Calculated properties

La5Ni5Cu2 in C2/m, monoclinic / r2SCAN / interband ε2 at 3 eV 15 / interband ε2 at 5 eV 6.2
Ca2Mg in I4/mmm / r2SCAN / interband ε2 at 3 eV 4.1 / interband ε2 at 5 eV 2.5
La2RuCu in Amm2, orthorhombic / r2SCAN / interband ε2 at 3 eV 14 / interband ε2 at 5 eV 5.8
ScZrTi2N4 in P2/m, monoclinic / r2SCAN / interband ε2 at 0.5 eV 56 / interband ε2 at 0.75 eV 26 / interband ε2 at 1 eV 10 / interband ε2 at 1.25 eV 5.3 / interband ε2 at 1.5 eV 3.4 / interband ε2 at 2 eV 2.3
Ni3AuC in Pm-3m / r2SCAN / interband ε2 at 3 eV 9.6 / interband ε2 at 5 eV 8.3
Ba2InAl in Amm2 / r2SCAN / interband ε2 at 0.5 eV 40 / interband ε2 at 0.75 eV 33 / interband ε2 at 1 eV 19 / interband ε2 at 1.25 eV 17 / interband ε2 at 1.5 eV 20 / interband ε2 at 2 eV 12
Ni3Zn2Al2 in R-3m, rhombohedral / r2SCAN / interband ε2 at 3 eV 7.0 / interband ε2 at 5 eV 7.8
Mg5Pt6Ge in Cmmm, orthorhombic / r2SCAN / interband ε2 at 3 eV 12 / interband ε2 at 5 eV 5.6
YMnC2 in P6_3/mmc, hexagonal / r2SCAN / interband ε2 at 3 eV 8.2 / interband ε2 at 5 eV 6.9
CaLaMgIn in F-43m / r2SCAN / interband ε2 at 3 eV 5.9 / interband ε2 at 5 eV 4.2
SrCaAl2Si2 in P-3m1, trigonal / r2SCAN / interband ε2 at 3 eV 14 / interband ε2 at 5 eV 6.7
Mg2Pt3Al2 in R-3m, rhombohedral / r2SCAN / interband ε2 at 0.5 eV 44 / interband ε2 at 0.75 eV 18 / interband ε2 at 1 eV 20 / interband ε2 at 1.25 eV 15 / interband ε2 at 1.5 eV 16 / interband ε2 at 2 eV 24
Ni5AgGa4 in P4/mmm, tetragonal / r2SCAN / interband ε2 at 0.5 eV 42 / interband ε2 at 0.75 eV 14 / interband ε2 at 1 eV 12 / interband ε2 at 1.25 eV 18 / interband ε2 at 1.5 eV 19 / interband ε2 at 2 eV 10
Ce2Si7 in Cmmm, orthorhombic / r2SCAN / interband ε2 at 0.5 eV 102 / interband ε2 at 0.75 eV 70 / interband ε2 at 1 eV 55 / interband ε2 at 1.25 eV 52 / interband ε2 at 1.5 eV 52 / interband ε2 at 2 eV 37
Y3Cu7Al2 in R-3m, rhombohedral / r2SCAN / interband ε2 at 3 eV 7.0 / interband ε2 at 5 eV 9.2
YAg6In6 in Immm, orthorhombic / r2SCAN / interband ε2 at 0.5 eV 63 / interband ε2 at 0.75 eV 52 / interband ε2 at 1 eV 41 / interband ε2 at 1.25 eV 39 / interband ε2 at 1.5 eV 35 / interband ε2 at 2 eV 28
Sc3RuAg2 in P4/mmm, tetragonal / r2SCAN / interband ε2 at 0.5 eV 45 / interband ε2 at 0.75 eV 20 / interband ε2 at 1 eV 16 / interband ε2 at 1.25 eV 20 / interband ε2 at 1.5 eV 14 / interband ε2 at 2 eV 14
LaYNiPt in Amm2, orthorhombic / r2SCAN / interband ε2 at 0.5 eV 63 / interband ε2 at 0.75 eV 35 / interband ε2 at 1 eV 20 / interband ε2 at 1.25 eV 19 / interband ε2 at 1.5 eV 20 / interband ε2 at 2 eV 18
Ca3Ag3SiP2 in P-62m, hexagonal / r2SCAN / interband ε2 at 0.5 eV 11 / interband ε2 at 0.75 eV 12 / interband ε2 at 1 eV 9.2 / interband ε2 at 1.25 eV 1.4 / interband ε2 at 1.5 eV 2.5 / interband ε2 at 2 eV 4.1
MgAuIn in P-62m, hexagonal / r2SCAN / interband ε2 at 0.5 eV 116 / interband ε2 at 0.75 eV 69 / interband ε2 at 1 eV 48 / interband ε2 at 1.25 eV 31 / interband ε2 at 1.5 eV 24 / interband ε2 at 2 eV 20
Am2Pd2Zn in Immm, orthorhombic / r2SCAN / interband ε2 at 0.5 eV 48 / interband ε2 at 0.75 eV 39 / interband ε2 at 1 eV 37 / interband ε2 at 1.25 eV 26 / interband ε2 at 1.5 eV 19 / interband ε2 at 2 eV 15
Sr2PdAg2 in C2/m / r2SCAN / interband ε2 at 3 eV 6.5 / interband ε2 at 5 eV 2.6
Cu6GaSi in Pmm2, orthorhombic / r2SCAN / interband ε2 at 0.5 eV 112 / interband ε2 at 0.75 eV 41 / interband ε2 at 1 eV 19 / interband ε2 at 1.25 eV 9.9 / interband ε2 at 1.5 eV 6.1 / interband ε2 at 2 eV 4.6
YPdCuSn in F-43m / r2SCAN / interband ε2 at 0.5 eV 22 / interband ε2 at 0.75 eV 13 / interband ε2 at 1 eV 11 / interband ε2 at 1.25 eV 23 / interband ε2 at 1.5 eV 35 / interband ε2 at 2 eV 23